Computed values

compound  system  functional  remark  activation barrier relative to the adsorbed state [eV]  transition-state energy relative to the separated reactants [eV]  barrier for the reverse step, starting from the adsorbed products [eV]  maximum energy climb along the path through desorption, from any state to a later one [eV]
a-SiO2 with 4.1 OH/nm²  etch step (*O)SiF3 + HCl(g) + H2O(g) → *OH + H2O(g) + SiClF3(g) (HCl breaking the last Si-O back bond, with H2O as the proton's relay; once the site has reacted with 2 HF), at a site where one Si atom starts bonded to F at 1.56, F at 1.57, F at 1.57, O at 1.60 Å, 1.45 nm² cell  RPBE//r2SCAN+rVV10  r2SCAN+rVV10 missed its lab check on barriers; one patch of a glass that a learned potential made; one site of one small amorphous model; the surface is metastable, as it has a lower form  1.01  0.92  0.78  1.01